Computed values

compound; symmetry; functional; L*; a*; b* value; C*
Ti₂Co₂PdAl₅; P4/mbm; r²SCAN; 78; 0.00; 7; 7